Task: estimate the r2SCAN meta-GGA result for Ru substituting for Si at the coincidence interface of Si-terminated CoSi2(111) with Ru(0001) (substitutional Si site, distance to interface 0.9 Å, area per solute atom 0.86 nm², surface unit cell ratio 7:13, rotation angle 5.2°, Ru strain 2% and 2%) (remark: not checked against measurements; an idealized interface, with no sites tried inside the Ru).
Answer: energy of the segregated solute minus that of the solute on a substitutional site in bulk CoSi₂ 1.20 eV

Task: estimate the r2SCAN meta-GGA result for W_Si at the Σ9 (221)[1-10] STGB in fluorite-structured CoSi₂ (substitutional at the most open Si site, one solute per 1.27 nm²) (remark: not checked against measurements).
Answer: energy of the segregated solute minus that of the solute on a substitutional site in bulk CoSi₂ -0.17 eV